rock salt AlN with P on 4.17% of the anion sites, Al48P2N46 supercell, zero stress / r2SCAN+rVV10 / volume per cation site: 17.08 Å³
(101)-oriented α-cristobalite SiO2 with a single-silanol surface concentration of 4.9 × 10¹⁴ cm⁻², C atom (in a molecule with no bond to the surface; bonded to 3 H and Si; one of 2 alike) of intact adsorbed SiMe2(OMe)2, adsorbed at an areal density of 0.61/nm² / r2SCAN ΔSCF on r2SCAN+rVV10 geometries (remark: its lab check passed, but had no case like this) / core-level C 1s binding energy (from the vacuum level of the adsorbate-free surface, calibrated to one measured line): 290.07 eV
P in place of Mo at the coincidence heterointerface of tetragonal MoSi2(110) and pure Ru(0001), one solute atom per 1.24 nm², with Ru strained 1.6% and 1.3% to fit a 7:19 surface-cell match at 4.2° rotation / RPBE (remark: not checked against measurements; an idealized interface, with no sites tried inside the Ru) / segregation energy from a substitutional site in bulk MoSi2 (negative if bound) (most stable site): -3.17 eV
the gas-phase dissociation Ru(acac)2(cod)⁺ → Ru(acac)2 + cod⁺, acac: acetylacetonato, cod: 1,5-cyclooctadiene / ωB97M-V//ωB97X-D3(BJ) (remark: not checked against measurements) / dissociation energy at 0 K: 4.37 eV